We ran r2SCAN on AgPdSc (I4mm) and found that its E_form is -0.61 eV/atom.
We ran PET-OMAD-S (machine-learned potential) on Au₂MoTa (Cmmm) and found that its E_form is 0.03 eV/atom.
We ran SevenNet-l3i5 (machine-learned potential) on Cu₃MoTi₄ (P4/mmm) and found that its E_form is -0.10 eV/atom.
When KS₂Sc (R-3m) is calculated with LDA, the E_form is -1.95 eV/atom.
We ran r2SCAN on Ba2ScAgO4 (P4/mmm) and found that its E_form is -2.72 eV/atom.
When AgNb₄Pd (Cmmm) is calculated with optB88-vdW, the E_form is -0.09 eV/atom.
When SnTi₂V (P4/mmm) is calculated with r²SCAN+rVV10, the E_form is -0.26 eV/atom.
We ran HSE06 on CGaMo₂ (C2/m) and found that its E_form is -0.05 eV/atom.
We ran WC on GeMg₄S₂Se₃ (Cm) and found that its E_form is -1.19 eV/atom.
When ordered Mg₀.₂₅Zn₀.₇₅O (Pm) is calculated with r2SCAN, the E_form is -1.94 eV/atom.
We ran MACE-MPA-0 (machine-learned potential) on AlLaPt₂Ti (I-4m2) and found that its E_form is -1.02 eV/atom.
When Na2Li2BaP2 (R-3m) is calculated with r2SCAN, the E_form is -0.82 eV/atom.